First-principles data

a-InGaZnO<sub>4</sub> with a surface OH coverage of 6.9 per nm², reaction Ru(dmbd)(CO)3 → RuC9H10O3* (in which its C bonds to the surface's O; Ru(dmbd)(CO)3 = tricarbonyl(2,3-dimethylbutadiene)ruthenium), 1.16 nm² cell
functional: r²SCAN+rVV10
remark: one patch of a glass that a learned potential made; the slab has a lower form
C-O distance of the bond formed in the reaction, in the product geometry: 1.35 angstrom

wurtzite CoO(0001) with 5.7 bridging OH per nm² (a model of cobalt's native oxide), reaction Ru(acac)2(CO)2 → RuC12H14O6* (in which the surface's O-H bond parts; Ru(acac)2(CO)2 = bis(acetylacetonato)dicarbonylruthenium), 1.40 nm² cell
functional: r²SCAN+rVV10
C-O distance of the bond formed in the reaction, in the product geometry: 1.28 angstrom